Computed values

- monoclinic hafnium(IV) oxide (space group P2$_1$/c), Zr-Zr pair (ZrHf–ZrHf), charge -1, spin 1/2, about C1 symmetry, nucleus: O with 2 Hf at 2.00 to 2.10 Å and 1 Zr at 2.09 Å, 2.09 Å from the atom with the most spin: r2SCAN on HSE06 geometries (remark: in a test radical the isotropic part was over 25% off the all-electron value) ¹⁷O hyperfine coupling (A$_{xx}$ + A$_{yy}$ + A$_{zz}$)/3 -5.11 MHz, ¹⁷O anisotropic hfi parameter (A∥ − a)/2 -3.42 MHz
- α-quartz SiO$_2$(10$\bar{1}$0) covered with vicinal silanols at a density of 7.6 nm⁻², band of the Si-O stretch of O bonded to Hf and Si (mixed with the bend of OH bonded to Hf and Si; one mode per cell) at the reacting site after the step O-H* + HfCl4 → O-HfCl3* + HCl, 1.3 nm² cell: rev-vdW-DF2 (remark: not checked against measurements; the product may have lower forms) out-of-plane IR intensity per cell 140 km/mol